First-principles data

According to r2SCAN, Nd₃FeGaS₇ (P6₃, No. 173) has a number of electrons in occupied 5d states per Nd atom of 1.8, a number of electrons in occupied 3d states per Fe atom of 6.4, a centroid of the occupied Fe 3d PDOS (E_VBM = 0) of -3.24 eV, a number of electrons in occupied 4s states per Ga atom of 0.9, a centroid of the occupied Ga 4s PDOS (E_VBM = 0) of -8.59 eV and a number of electrons in occupied 4p states per Ga atom of 1.7. At the r2SCAN level, AgAl₄ (I4/mmm, No. 139) shows a number of electrons in occupied 4d states per Ag atom of 9.7, an Ag 4d-band center vs. EF (occupied states) of -6.00 eV, a number of electrons in occupied 3p states per Al atom of 2.2 and an Al 3p-band center vs. EF (occupied states) of -4.46 eV.